When tetragonal perovskite BTO is calculated with PW91, the energy relative to the Pm3̄m phase is -7.91 meV atom⁻¹. When tetragonal PbTiO3 (P4mm) is calculated with r2SCAN meta-GGA, the energy relative to the Pm3̄m phase is -21.72 meV atom⁻¹. We ran DFT (PBE) on cubic PbHfO3 (Pm-3m) (started as Pmmm) (remark: doubtful: it includes the strain energy of another functional's geometry) and found that its energy relative to the Pm3̄m phase is 0.04 meV atom⁻¹.